DFT results

gas-phase ion-pair formation e⁻ + SiEtCl2 → SiEtCl⁺ + Cl⁻ + e⁻ by PBE0-D3(BJ)//ωB97X-D3(BJ) (remark: not checked against measurements) -> Eth (thermochemical, 0 K) 8.23 eV
Σ31 (7-32)[11-2] symmetric tilt grain boundary in bcc W by r²SCAN -> radius of the largest empty sphere, measured to the nearest atom center 2.22 Å
low quartz (silica), Mg(Si)-Sn(Si) complex, μ_tot(q = +1) = 1 μB, μ_tot(q = 0) = 0 μB by DD-r2SCAN (remark: it has rearranged away from the named sites; the same atoms are lower as another defect; such values missed their lab check) -> free-to-bound emission linewidth at 0 K (electron capture in charge state +1) 0.65 eV, emission bandwidth at 0 K for hole capture by a center of charge 0 0.65 eV
reactant complex of the gas-phase protolysis Ni(tmeda)Cl2 + CH3OH → Ni(tmeda)(CH3O)Cl + HCl, triplet; tmeda: tetramethylethylenediamine by r2SCAN-D4//ωB97X-D3(BJ) (remark: not checked against measurements) -> relative enthalpy at 298 K (vs. separated reactants) -56.5 kJ mol⁻¹
Mo(NH2)Br* decomposition to Mo(NH)Br* + H* over Mo/N-terminated β-Mo2N(001) by rev-vdW-DF2 (remark: this method puts whole depositions too far uphill; the program warned about an electronic state) -> reaction energy for separately adsorbed reactants and products -0.10 eV
electron-induced heterolytic cleavage SeF3 → SeF2⁺ + F⁻ in the gas phase by r2SCAN-D4//ωB97X-D3(BJ) (remark: not checked against measurements) -> Eth (thermochemical, 0 K) 9.40 eV
isolated slab with 8 metal-atom layers built from bulk P42/nmc Hf0.5Zr0.5O2 in the (110) orientation, 3.6 x 3.6 x 5.2 Å reference cell for hkl, interleaved Hf and Zr planes, top and bottom surfaces each with 2 H2O adsorbed per 26 Å² cell by PBEsol on r2SCAN+rVV10 geometries (remark: the same calculation in r2SCAN+rVV10 missed its lab check; it may have no barrier to the lower form; only metastable) -> surface energy σ (mean of both faces, relative to the crystal and free H2O at 0 K) -0.31 J/m^2, E_ads per H2O on the clean slab (negative if exothermic) -1.670 eV
purple plague (Fm-3m), oxygen trapped by the gold vacancy, oxygen absorbed from gaseous O2 at a site bordered by 3 Al, counting the cost of creating the vacancy by moving one Au to its elemental phase by r2SCAN+rVV10 on rescaled r2SCAN geometries (remark: not checked against measurements) -> E_sol (no ZPE) -0.88 eV, energy of dissolution (r2SCAN ZPVE included) -0.86 eV
gaseous SbEtCl2, name: dichloro(ethyl)antimony by binary-encounter-Bethe (BEB) theory on Hartree-Fock orbitals with an ωB97M-V threshold (remark: not checked against measurements) -> total electron-impact ionization cross section at the peak 15.7 Å², electron impact energy at maximum σ_ion 68 eV
H/Si(110), reaction Ga(CH3)3(g) + H* → Ga(CH3)2* + CH4(g) (exchange with a surface group; the two bonds swap partners) at a surface Si atom, 1.25 nm² surface cell by transition-state theory on HSE06-D3(BJ)//r2SCAN+rVV10 with a ωB97M-V cluster correction (remark: not checked against measurements) -> log10 k for the surface reaction of the adsorbed reactant (k in s⁻¹, 800 °C) 4.5, log10 k for the surface reaction of the adsorbed reactant (k in s⁻¹, 1000 °C) 5.7
hydrogen interstitial (H_i) in a-In-Ga-Zn-O with In:Ga:Zn = 1:4:1, model 2 (174 atoms/cell), Fermi level at EC, reservoir ½H2 by HISS (remark: a learned potential made the glass; the activation energy is too high, to judge by measurements) -> formation energy of the most stable site plus percolation barrier for migration, charge +1 1.34 eV
gas-phase reaction RhCl(PF3)2 + N2H4 → Rh(NH2NH)(PF3)2 + HCl by transition-state theory with Eckart tunneling on r2SCAN-D4//ωB97X-D3(BJ) (remark: the same calculation in ωB97M-V missed its lab check on rates; overstated, as the saddle lies below the reactants; the pair may be trapped as a complex) -> base-10 logarithm of the limiting high-pressure rate constant k∞ in cm³ molecule⁻¹ s⁻¹ at 100 °C -9.4, base-10 logarithm of the limiting high-pressure rate constant k∞ in cm³ molecule⁻¹ s⁻¹ at 200 °C -9.6, base-10 logarithm of the limiting high-pressure rate constant k∞ in cm³ molecule⁻¹ s⁻¹ at 300 °C -10.4, base-10 logarithm of the limiting high-pressure rate constant k∞ in cm³ molecule⁻¹ s⁻¹ at 400 °C -11.1